DFT results

DFT (r2SCAN) run on Nb3CoB7 (No. 63) finished: cobalt electric field gradient (Vzz) = 2.24 ×10²¹ V/m², Co-site field-gradient asymmetry parameter = 0.06, abs(CQ) for Co = 22.8 MHz, highest-frequency Co NQR line = 4.88 MHz
DFT (r2SCAN) run on TiMoCrMn (F-43m) finished: color coordinate L* = 82, a* value = -1, CIELAB b* = -2, CIELAB chroma C* = 2
r2SCAN+rVV10 run on Ca2AgSb2 (No. 12) finished: average Bader volume per Ca atom = 15.3 Å3, average Bader volume per Ag atom = 24.4 Å3, average Bader volume per Sb atom = 40.0 Å3
DFT (r2SCAN) run on CsBi4F13 (No. 82) finished: energy separation ΔE to the next valence band = 0.09 eV
DFT (r2SCAN) run on Zr4CoNiP2 (Pm) finished: P 3p electron count per atom (filled states) = 3.8, barycentre of the filled part of the P 3p band referenced to the Fermi energy = -4.25 eV
DFT (r2SCAN) run on La3YSc4O12 (No. 6) finished: bulk modulus B0 = 170 GPa
DFT (r2SCAN) run on MoMn2PtN (P4/mmm) finished: R(450 nm) = 44 %, R(550 nm) = 52 %, R(633 nm) = 54 %, R(650 nm) = 54 %
DFT (r2SCAN) run on La3CoAg (Pnma) finished: density of states at the Fermi level = 0.79 per eV per atom
DFT (r2SCAN) run on Ba2YVO6 (No. 225) finished: energy above the convex hull = 99 meV/atom, cohesive energy of the solid = 6.19 eV per atom, density = 6.03 g cm⁻³
DFT (r2SCAN) run on CaMgAgAu (F-43m) finished: ħω_p = 6.72 eV, rms electron group velocity at EF = 9.25 ×10⁵ m/s, ρ0 × λ = 10.5 ×10⁻¹⁶ Ω m²
r2SCAN+U run on Co2Ti3Sb(PO4)6 (No. 1) finished: elastic modulus c45 = -6.7 GPa, elastic modulus c46 = 3.9 GPa, elastic modulus c56 = 6.6 GPa
DFT (r2SCAN) run on ordered CaRh2Sn0.5Ge1.5 (No. 115) finished: Rh 4d electron count per atom (filled states) = 8.5, barycentre of the filled part of the Rh 4d band referenced to the Fermi energy = -2.78 eV, Sn 5s electron count per atom (filled states) = 1.4, barycentre of the filled part of the Sn 5s band referenced to the Fermi energy = -8.11 eV, Sn 5p electron count per atom (filled states) = 2.7, barycentre of the filled part of the Sn 5p band referenced to the Fermi energy = -3.67 eV
DFT (r2SCAN) run on VCrIrSi (No. 216) finished: C_abs/V of a small sphere in water (400–700 nm) = 8.6 μm²/μm³, C_abs/V of a small sphere in water (700–1350 nm) = 1.5 μm²/μm³
DFT (r2SCAN) run on FePd6In (No. 123) finished: iron electric field gradient (Vzz) = -0.19 ×10²¹ V/m², Fe-site field-gradient asymmetry parameter = 0.00, indium electric field gradient (Vzz) = 0.67 ×10²¹ V/m², In-site field-gradient asymmetry parameter = 0.00, abs(CQ) for In = 12.6 MHz, highest-frequency In NQR line = 2.10 MHz
r2SCAN+U run on RbTlPuCl6 (No. 9) finished: Pu–Cl nearest-neighbor distance = 2.60 Å, Tl–Cl nearest-neighbor distance = 3.28 Å, Rb–Cl nearest-neighbor distance = 3.33 Å
DFT (r2SCAN) run on niobium pyrophosphate (No. 29) finished: m*h,a = 5.6 mₑ, hole effective mass along c = 6.4 mₑ, effective mass of holes in the b direction = 14 mₑ
DFT (r2SCAN) run on U3Co4Ge7 (No. 139) finished: average U Bader charge = 1.50 e, average Co Bader charge = -0.43 e, average Ge Bader charge = -0.40 e
DFT (r2SCAN) run on CaY3Zr2N6 (C2/m) finished: C_abs/V of a small sphere in water (400–700 nm) = 6.2 μm²/μm³, C_abs/V of a small sphere in water (700–1350 nm) = 21 μm²/μm³
DFT (r2SCAN) run on HoCrO4F (C2/m) finished: electron effective mass m* = 2.20 mₑ
DFT (r2SCAN) run on Ca2Ni6AlSi (No. 148) finished: formation enthalpy = -0.31 eV per atom
DFT (r2SCAN) run on Li3Rh2PuS6 (No. 12) finished: electron effective mass m* = 1.50 mₑ
r2SCAN+rVV10 run on C11H10AgF3N6O3S (No. 2) finished: N 2p electron count per atom (filled states) = 3.2, DOS-weighted average of E − E_VBM over occupied N 2p states = -5.10 eV, H 1s electron count per atom (filled states) = 0.7, DOS-weighted average of E − E_VBM over occupied H 1s states = -6.65 eV, S 3p electron count per atom (filled states) = 1.4, DOS-weighted average of E − E_VBM over occupied S 3p states = -6.72 eV
r2SCAN+rVV10 run on C12H12I3N2Sb (No. 2) finished: modulus of rigidity (G) = 5.5 GPa, elastic modulus (E) = 14.3 GPa, Poisson's ratio σ = 0.30, density = 2.68 g cm⁻³, bulk modulus (K) = 8.4 GPa, elastic anisotropy index Aᵁ = 16
r2SCAN+rVV10 run on LaAgBiSb (P4/nmm) finished: elastic modulus c11 = 119 GPa, elastic modulus c12 = 54.6 GPa, elastic modulus c13 = 43.9 GPa, elastic modulus c33 = 80.6 GPa, elastic modulus c44 = 34.8 GPa, elastic modulus c66 = 51.2 GPa